Computed values

MgCd3Nb4Bi4 in Amm2 | PET-OMat-S (machine-learned potential) | ΔE$_f$: 0.1 eV/atom
Cr$_3$Au in Pm$\bar{3}$n, in the unit cell of V$_3$Au | r2SCAN | net magnetic moment μ: 0.8 μB per atom
Ta5CN4 in R-3m, at 3 GPa | HSE06 | volume per atom: 11 Å^3/atom
Ba$_6$Re$_2$N$_6$O in R$\bar{3}$, biaxially strained by -1.6% in the (0001) plane | SOGGA | net magnetic moment μ: 0.0 μB per atom